Simulation summary

HSE06 predicts that Cu incorporated on the Hf sublattice (CuHf) in zircon-type HfSiO<sub>4</sub> (lowest formation energy configuration for each q) (remark: the supercell may bias an open shell's anisotropy; not checked against measurements) has a slope of the formation energy with tensile biaxial strain in the (001) plane (charge -1, Fermi level at the valence band top) of 121 meV/%, a slope of the formation energy with tensile strain under uniaxial stress along [100] (charge -1, Fermi level at the valence band top, minimum over orientations) of 45 meV/% and a slope of the formation energy with tensile strain under uniaxial stress along [100] (charge -1, Fermi level at the valence band top, maximum over orientations) of 70 meV/%. transition-state theory on HSE06-D3(BJ)//r²SCAN+rVV10 predicts that the reaction O-H* + Ru(EtCp)2 → O-Ru(EtCp)* + EtCpH (Ru(EtCp)2 = bis(ethylcyclopentadienyl)ruthenium) at a full inhibitor layer of bis(dimethylamino)dimethylsilane (bound by SiMe2(NMe2)2 + H* → SiC4H12N* + C2H7N; 3.1 per nm²), less one molecule per cell, on amorphous Ta<sub>2</sub>O<sub>5</sub> film surface with an areal OH density of 4.7/nm² (surface cell area 1.27 nm², p = 10 Pa) (remark: not checked against measurements; no saddle was found; one patch of a glass that a learned potential made; the products lie above the transition state; the slab has a lower form; with estimated vibrations) has a log10 of the net rate per site in s⁻¹, ignoring competing reactions (150 °C) of -19.0, a log10 of the net rate per site in s⁻¹, ignoring competing reactions (250 °C) of -14.5 and a log10 of the net rate per site in s⁻¹, ignoring competing reactions (350 °C) of -11.5. PBEsol predicts that Zn<sub>2</sub>Ca in No. 74 (relaxed using the r2SCAN functional, a the shortest axis and c the longest) has a ballistic conductance per area (across the (111) plane) of 0.518 ×10¹⁵ S/m². B2GP-PLYP-D3(BJ)//ωB97X-D3(BJ) gives the gas-phase dissociative electron attachment e⁻ + Zn(OiPr)2 → Zn(OiPr)⁻ + OiPr (remark: not checked against measurements) a thermochemical threshold energy at 0 K of 2.04 eV. PW6B95-D3(BJ)//ωB97X-D3(BJ) gives the reaction of WF<sub>6</sub> with H<sub>2</sub>O<sub>2</sub> to form W(OOH)F<sub>5</sub> and HF in the gas phase (remark: the same calculation in ωB97M-V missed its lab check on activation energies) an activation enthalpy at 298 K (from separated reactants, singlet path) of 74.3 kJ/mol. optB88-vdW//r²SCAN+rVV10 predicts that the reaction [C2H5S]* + HfCp(NMe2)3 → NMe2* + [C2H5S]Hf(C5H5)(NMe2)2 (HfCp(NMe2)3 = (cyclopentadienyl)tris(dimethylamido)hafnium) at a full inhibitor layer of ethanethiol (bound by EtSH + OH* → C2H5S* + H2O; 3.3 per nm²), less one molecule per cell, on amorphous HfO<sub>2</sub> film surface with an areal OH density of 6.7/nm² (cell footprint 1.19 nm²) (remark: not checked against measurements; one patch of a glass that a learned potential made; the separated products may be too high) has a reaction energy (from the separated reactants to the separated products) of 0.26 eV. ωB97M-V/SMD//B3LYP-D4 with 12 explicit outer waters and a learned potential's vibrations gives the aqueous conversion of [CrF(H2O)5]⁺ (octahedral, quintet) to [CrF(H2O)4]⁺ (square pyramidal, quintet) (mass-balanced with liquid-phase water) (remark: not checked against measurements; unsure by about 10 kJ/mol) a standard Gibbs energy change at 25 °C of 8.0 kJ/mol. LAK on r²SCAN geometries predicts that a Ga atom (neighbours O at 1.82, 1.83 and 1.86 Å; nearest metal Ga at 3.03 Å; 1.84 Å from the defect) with the most spin in its sphere at an O vacancy (charge +1; the missing O was bonded to 3 Ga; nearest metals Ga at 1.7 Å, Ga at 1.8 Å, Ga at 1.9 Å, Zn at 3.5 Å and Zn at 3.5 Å) in amorphous phase of In-Ga-Zn-O with 1:3:2 cation stoichiometry (remark: not checked against measurements; a learned potential made the glass; the isotropic part lacks core polarization; this form is never the stable one in HSE06) has an isotropic ⁶⁹Ga hyperfine coupling of 1031 MHz, a principal ⁶⁹Ga hyperfine value (smallest in size) of 968 MHz, a principal ⁶⁹Ga hyperfine value (middle in size) of 969 MHz and a principal ⁶⁹Ga hyperfine value (largest in size) of 1156 MHz.